RPBE ΔSCF on r²SCAN+rVV10 geometries gives an F atom (bonded to C, and to Ru of the surface; F-C 1.48 Å, F-surface Ru 2.24 Å) of intact adsorbed hexafluorobutadiene on Ru(0001) (clean surface) (coverage 0.99 per nm²) (remark: not checked against measurements) a F 1s binding energy plus the adsorbate-free surface's work function, minus the 1s binding energy of F bonded to C in gaseous C$_{4}$F$_{6}$ at 1.31 Å from its heavy neighbor of -4.55 eV.
LAK ΔSCF on r²SCAN geometries gives a Ga atom (with a share of the trapped electrons; neighbours O at 1.86, 1.98 and 2.09 Å; nearest metal Zn at 2.53 Å; 1.61 Å from the defect) at an O vacancy (charge 0; the missing O was bonded to 2 Ga and 1 Zn; nearest metals Zn at 1.4 Å, Ga at 1.6 Å, Ga at 2.6 Å, Ga at 3.2 Å and Zn at 3.5 Å) in melt-quenched amorphous InGaZnO$_{4}$ (quench rate 3 K/ps) (remark: not checked against measurements; a learned potential made the glass) a ΔBE(Ga 2p) relative to the Ga mean in the defect-free film of -0.49 eV.
PBEsol on HSE06 geometries gives a nearest-neighbor N$_{O}$–Al$_{Hf}$ pair in monoclinic HfO$_{2}$ (charge -1, spin 1/2, on the O site with 3 Hf at a mean 2.08 Å, about C1 symmetry) (remark: this charge is never the stable one) a sum of Al atomic spin populations of 0.00 electrons, a sum of Hf atomic spin populations of 0.01 electrons, a sum of N atomic spin populations of 0.81 electrons and a sum of O atomic spin populations of 0.19 electrons.
DD-r²SCAN gives a nearest-neighbor H$_{i}$–Mg$_{Si}$ pair in alpha-quartz SiO$_{2}$ (net spin 0 μB at charge +1 and 1 μB at charge 0, in a metastable form at charge 0) (remark: it has rearranged away from the named sites; a lower electronic state was found; one vibration describes it poorly; such values missed their lab check) an electron–phonon coupling strength (Huang–Rhys factor) in charge state +1, from the geometry of charge state 0 of 77, an effective phonon energy ħΩ in charge state +1, along the +1/0 configuration coordinate of 51 meV, an electron–phonon coupling strength (Huang–Rhys factor) in charge state 0, from the geometry of charge state +1 of 360, an effective phonon energy ħΩ in charge state 0, along the +1/0 configuration coordinate of 15 meV and an emission bandwidth at 0 K for electron capture by a center of charge +1 of 1.07 eV.
rev-vdW-DF2 gives the band of the symmetric Si-H stretch of SiH3 bonded to Si (one mode per cell) at the reacting site after the step Si2H6(g) → Si2H5* + H* (at an adatom and the nearest rest atom (bare Si and bare Si)) on clean Si(111)-2×2 with adatoms (1.5 nm² cell) (remark: the product may have lower forms) a bond length averaged over the stretching bonds of 1.499 Å.
rev-vdW-DF2 predicts that atomic N on F-precovered Mo(110) (10.7 F/nm²) (1.12 nm² cell) (remark: the layer rearranges into a higher form than its reference, and a lower one may exist; the layer has a lower arrangement that the search missed) has a net QTAIM charge on the adsorbate of -1.15 e, a change in surface work function after adsorption of 0.40 eV and a largest harmonic frequency of the adsorbed species of 586 1/cm.